With DFT (r2SCAN), we obtain for MgAg7Zn4 (001) (Cmmm) a work function of 4.20 eV.

Calculations on the (100) surface of Sr8Al7 (P213) with DFT (r2SCAN) yield a work function of 2.43 eV.

With DFT (r2SCAN), we obtain for Zr2Zn3Ga (111) (Fmmm) a work function of 4.08 eV.

Calculations on the (100) surface of Ta4Nb4Mo (I4/mmm) with DFT (r2SCAN) yield a work function of 3.65 eV.

Calculations on AuIn (211) (Pnma) with RPBE yield a work function of 4.15 eV.

Calculations on PrNi3 (01-15) (R-3m) with DFT (r2SCAN) yield a work function of 3.02 eV.

Calculations on the (010) surface of Sr3Rh2Sn7 (Cmmm) with DFT (r2SCAN) yield a work function of 2.42 eV.

With DFT (r2SCAN), we obtain for the (210) surface of Pd3Ag2S (P4132) a work function of 4.69 eV.

With DFT (r2SCAN), we obtain for the (101) surface of LaCoSb2 (P4/nmm) a work function of 4.28 eV.

Calculations on Co14Ni (110) (P42/mnm) with DFT (r2SCAN) yield a work function of 4.67 eV.

With DFT (r2SCAN), we obtain for TaNi3 (021) (Pmmn) (spin polarisation off) a work function of 4.75 eV.

With DFT (r2SCAN), we obtain for the (116) surface of ThCr2Si2-type SrPd2Sb2 (I4/mmm) a work function of 3.86 eV.

With r2SCAN+rVV10, we obtain for ScCd3 (10-10) (P63/mmc) a work function of 4.24 eV.

Calculations on Sr2Rh2Zn (112) (Immm) with DFT (r2SCAN) yield a work function of 3.13 eV.

With DFT (r2SCAN), we obtain for the (10-1) surface of Sc6As5S (C2/m) a work function of 3.83 eV.

Calculations on CaPd5Ge2 (103) (Immm) with DFT (r2SCAN) yield a work function of 4.28 eV.

Calculations on the (10-1) facet of TaSe3 (tantalum triselenide) (P21/m) with r2SCAN+rVV10 yield a work function of 5.22 eV.

Calculations on the (11-22) surface of Zr5Sn3N (P63/mcm) with DFT (r2SCAN) yield a work function of 3.77 eV.

With DFT (r2SCAN), we obtain for Li2AgGa2 (01-18) (R-3m) a work function of 3.62 eV.

With DFT (r2SCAN), we obtain for HfTaSe4 (100) (C2/m) a work function of 4.95 eV.

Calculations on Hf2Nb2C3 (101) (C2/m) with DFT (PBEsol) yield a work function of 3.86 eV.

Calculations on the (100) surface of La2MgPd2 (P4/mbm) with DFT (r2SCAN) yield a work function of 3.22 eV.

With DFT (r2SCAN), we obtain for Y3Ag3Ga8 (100) (Immm) a work function of 4.28 eV.

With DFT (r2SCAN), we obtain for Ti3H2 (013) (Immm) a work function of 4.40 eV.